1. diffusion of the pair of substitutional Mg and a vacancy on Si sites along the Σ11 (113)[1-10] symmetric tilt grain boundary in fluorite NiSi2: GGA-PBEsol (remark: not checked against measurements) energy change on moving the defect from bulk NiSi₂ to the boundary (negative if energetically favourable) -1.28 eV